First-principles data

With r²SCAN+rVV10//rev-vdW-DF2, we obtain for the reaction WOCl4* → WCl4* + O* on Si-terminated tetragonal WSi2(112) precovered with 18.5 W per nm² (1.24 nm² cell) (remark: the same calculation in rev-vdW-DF2 missed its lab check on clean surfaces' barriers; the barrier may be far too high, as the path may not begin at the reactant's lowest pose; the saddle has no imaginary mode on a rigid slab; the layer is metastable; further bonds break past the saddle) an energy of the transition state relative to the gas-phase reactant of -7.39 eV.
Calculations on a Ga atom (bonded to 4 O at 1.81 to 1.91 Å) in amorphous mixed oxide of indium, gallium and zinc in the atomic proportions 2:3:1 (quenched, defect-free, sample ID 4) with LAK on r²SCAN geometries (remark: such values missed their lab check; a learned potential made the glass; the sign means little, as η is near 1) yield a quadrupole coupling C_Q of ⁷¹Ga of 15.5 MHz.
With HSE06 (relaxed in HSE06) + transition-state theory with r²SCAN prefactors, we obtain for H interstitial in low-density amorphous InGaZnO4 (5.53 g/cm³) (mean value over samples) (remark: a learned potential made the glass; the activation energy is too high, to judge by measurements) a log10 of the defect's diffusivity in cm²/s (at 100 °C, Fermi level at the conduction band minimum, with trapping at charge -1) of -18.7.
Calculations on an ordered monolayer of the sulfonic acid C18H38O3S (R-SO3H → RSO3* + ½ H2, R = octadecyl) on clean RuAl(110) surface (2-molecule cell, 3.19 molecules/nm²) with rev-vdW-DF2 (remark: not checked against measurements; r2SCAN+rVV10's magnetism here may be an artefact) yield a reaction energy per molecule (from the uncoated surface and the gas, negative if favourable) of -3.06 eV, a reaction energy per area (from the uncoated surface and the gas, negative if favourable) of -9.8 eV/nm² and a work function of the uncoated surface of 4.96 eV.
With RPBE//rev-vdW-DF2, we obtain for scission of surface-bound SiH(CH3)3 into surface-bound SiH(CH3)2 and CH3 on Ru(0001) predosed with Cl to 5.9 atoms/nm² (surface cell area 1.02 nm²) (remark: the barrier may be too high, as the path starts above the reactants' lowest state; only an estimate, as no saddle converged; the reactant is unbound in this method, so this means little) an activation barrier from the adsorbed reactant of 1.28 eV.
With r2SCAN, we obtain for tin interstitial in amorphous ZrO2 (charge state +3, averaged over the lowest-energy site in each cell) (remark: a learned potential made the glass) a Bader charge of Sn of 1.98 e and a net spin moment of 1 μB.
With r2SCAN, we obtain for Ag on Si's site in alpha-quartz SiO2 (space group P3221) (net spin 2 μB at charge +1 and 1 μB at charge 0) (remark: the same atoms are lower as another defect; one charge would lose its carrier to a band; from an extrapolated curve; such values missed their lab check) a relaxation energy (charge +1, from the geometry of charge 0) of 0.50 eV and a Huang Rhys factor (charge +1, from the geometry of charge 0) of 16.
Calculations on a gain peak (mostly the antisymmetric C-H stretch of CH3 bonded to N) in the infrared difference spectrum (after less before, reacting groups only, field normal to the surface, 20 cm-1 line width) of the step O-H* + Hf(NMe2)4 → O-Hf(NMe2)3* + HNMe2 on β-Si3N4(0001) functionalized with OH at 6.0/nm² and NH at 6.0/nm² (cell area 1.5 nm²) with r²SCAN+rVV10 (remark: not checked against measurements; the product may have lower forms) yield an infrared intensity gained (per cell, as that of one line of the same height) of 110 km/mol.
With rev-vdW-DF2, we obtain for Rh(MeCp)(chd) adsorbed on Rh(100) (chd: 1,3-cyclohexadiene) (remark: this method missed its lab check; an adsorbed state has a lower form, perhaps behind a barrier) an adsorption energy (negative if bound) of -1.75 eV and a formation energy (against Rh(s), CH4(g) and H2(g)) of 11.33 eV.
Calculations on the reaction cyclo[C(CH2CH3)CH2CH2CH2CH]* → cyclo[C(CH2CH3)CH2CH2CHCH]* + H* on Al-terminated Ni2Al3(10-11) with optB88-vdW//rev-vdW-DF2 (remark: the same calculation in rev-vdW-DF2 missed its lab check) yield an activation barrier from the adsorbed reactant of 0.97 eV and an energy of the transition state relative to the gas-phase reactant of -0.70 eV.
With r2SCAN, we obtain for the point defect Mn_{Al} in rhombohedral AlLaO3 (space group #167) (total spin moment of 4 μB in the 0 charge state and 5 μB in the -1 charge state) (remark: this method missed its lab check) a transition level above valence band (0/-1) of 3.12 eV and a transition level below conduction band (0/-1) of 1.27 eV.
Calculations on an interstitial hydrogen atom next to a vanadium dopant on a silicon site in 4H-SiC (4H polytype, charge -1, nearly C3v symmetry, local vibrational mode: the 3rd highest of 3) with HSE06 at r²SCAN's lattice yield a harmonic wavenumber of 1212 cm-1.
With r²SCAN ΔSCF on r²SCAN+rVV10 geometries, we obtain for an S atom (in Cl2S, which has no bond to the surface; bonded to 2 Cl) of reacted SOCl2 (split into Cl2S (with no bond to the surface) and O (on Si)) on Cl-covered Si(100)-p(2×1) with all dimers doubly occupied (one Cl per dimer Si) (surface concentration Γ = 0.85 nm⁻²) (remark: not checked against measurements; other products may be lower) an initial-state part of the S 2p3/2 shift (relative to S bonded to O and 2 Cl in gaseous SOCl2) of -2.64 eV.
Calculations on the reaction SiH3CH3* → CH3* + SiH3* on Ni-terminated δ-Ni2Si(100) (axes b < a < c) precovered with 5.7 CO per nm² (surface cell area 1.05 nm²) with RPBE//rev-vdW-DF2 (remark: the layer rearranges into a higher form than its reference, and a lower one may exist; only an estimate, as no saddle converged) yield an activation barrier from the adsorbed reactant of 2.01 eV, a reverse activation barrier from the separately adsorbed products of 1.39 eV and an energy of the transition state relative to the gas-phase reactant of 1.55 eV.
Calculations on the reaction Cu(P(CH3)3)(acac)* → Cu(acac)* + P(CH3)3* on Al-terminated θ-CuAl2(001) precovered with 2.7 CH3CH(CH2)CH3 per nm² (1.83 nm² cell, acac: acetylacetonate) with harmonic transition-state theory on r²SCAN+rVV10//rev-vdW-DF2 (remark: the same calculation in rev-vdW-DF2 missed its lab check on clean surfaces' barriers; the surface itself rearranges; a bond is so stretched that an adsorbate may be little more than its pieces; the layer rearranges into a higher form than its reference, and a lower one may exist; an adsorbed state may be short-lived; it may split as it lands; the saddle has no imaginary mode on a rigid slab; the search may have missed a lower arrangement of the layer; may be too fast, as any rise to the separated fragments isn't counted; further bonds break past the saddle) yield a log10 of the forward rate constant in s⁻¹ (200 °C) of 1.1, a log10 of the forward rate constant in s⁻¹ (300 °C) of 3.1 and a log10 of the forward rate constant in s⁻¹ (400 °C) of 4.4.
Calculations on the O_{i}–F_{i} complex in zinc-blende Si0.5Ge0.5 (an ordered alloy, charge 0, spin 1/2, about Cs symmetry, nucleus: Si with 1 O at 1.62 Å, 1 F at 1.69 Å and 2 Ge at 2.37 Å, 2.85 Å from the atom with the most spin) with r²SCAN on HSE06 geometries (remark: this charge is never the stable one; sensitive to the k-mesh) yield a net spin on the atom (in its Voronoi cell) of 0.073 electrons.
With HSE06, we obtain for the point defect Sn_{Y} in C-type Y2O3 (Y site type: 6 × O at mean 2.28 Å, spin polarization 1 μB at q = 0 and 0 μB at q = -1) (remark: one charge is never the lowest (negative U); the host also self-traps holes; such barriers missed their lab check, and real ones can be far lower) a classical capture barrier from the configuration-coordinate curves (hole capture at charge -1) of 1.09 eV and a Marcus capture barrier (hole capture at charge -1) of 0.83 eV.
With DD-r²SCAN, we obtain for Bi on Al's site in alpha-Al2O3 (space group R-3c) (net spin 0 μB at charge +2 and 1 μB at charge +1) (remark: such barriers missed their lab check, and real ones can be far lower) a classical capture barrier from the configuration-coordinate curves (hole capture at charge +1) of 0.92 eV and a Marcus capture barrier (hole capture at charge +1) of 0.60 eV.
Calculations on Rh dissolved in Nb (space group #229) with r2SCAN (remark: this method missed its lab check on differences between solutes) yield an equilibrium activation energy of diffusion by vacancies, from its most stable site of 4.17 eV.
Calculations on the reaction HCOOH* + Br* → HCOO* + HBr* on Mo(321) precovered with 6.3 Br per nm² (1.11 nm² cell) with optB88-vdW//rev-vdW-DF2 (remark: not checked against measurements) yield a reaction energy (each species adsorbed separately) of 0.84 eV.
With HSE06 on r²SCAN geometries, we obtain for an O atom (bonded to 1 In, 1 Ga and 1 Zn; 2.47 Å from the defect) at interstitial H (charge -1; as H on metal; nearest metals In at 1.8 Å, In at 2.3 Å, Ga at 2.4 Å, Ga at 2.7 Å and Ga at 3.1 Å) in amorphous mixed oxide of indium, gallium and zinc in the atomic proportions 1:3:2 (remark: such values missed their lab check; a learned potential made the glass; usually not the lowest form at this charge; includes a lasting rearrangement of the glass; the sign means little, as η is near 1) a quadrupole coupling C_Q of ¹⁷O of -5.25 MHz.
Calculations on the reaction AlCpI2* → AlCpI* + I* on Al-terminated D023-ZrAl3(110) with harmonic transition-state theory on r²SCAN+rVV10//rev-vdW-DF2 (remark: the same calculation in rev-vdW-DF2 missed its lab check on barriers) yield a log10 of the forward rate constant in s⁻¹ (200 °C) of 11.5, a log10 of the forward rate constant in s⁻¹ (300 °C) of 11.6, a log10 of the forward rate constant in s⁻¹ (400 °C) of 11.8, a log10 of the backward rate constant in s⁻¹ (300 °C, per site at unit coverages) of 8.5 and a log10 of the reaction probability per collision from the gas (300 °C) of 0.0.
Calculations on tin interstitial in amorphous NbN (atom relaxed after insertion at the largest voids, unweighted mean over sites) with RPBE on r²SCAN geometries (remark: the same calculation in r2SCAN missed its lab check; a learned potential made the glass; the glass settled further at some sites; single hops understate the barrier to diffusion) yield a barrier of the easiest single hop of 1.76 eV.
Calculations on MeOH adsorbed on AlN(0001), with OH on three in four of the top Al atoms and H2O on the rest (coverage 1.00 × 10¹⁴ cm⁻², molecular state) with r²SCAN+rVV10 (remark: the slab has an unscreened polarization field; the surface is metastable, as it has a lower form) yield a net Bader charge on the adsorbate of 0.02 e and a vacuum level shift on adsorption of -0.25 eV.